Computed values

α-cristobalite SiO2(101) surface with a single-silanol density of 4.9 nm⁻², reaction O-SiMe3* + [AlMe2(OiPr)]2 → O-Al2Me3(OiPr)2* + SiMe4 (inhibitor's displacement; following O-H* + SiMe3(NMe2) → O-SiMe3* + HNMe2; the grafted Si is bonded to one O of the surface), 1.63 nm² cell
functional: ωB97M-V//r²SCAN+rVV10
remark: not checked against measurements
activation barrier relative to the adsorbed state: 2.98 eV
relative energy of the transition state (zero = separated reactants): 1.98 eV
activation energy of the reverse reaction starting from the adsorbed products: 3.29 eV
overall barrier height, largest energy difference between any state and a later, higher one, counting desorption: 2.98 eV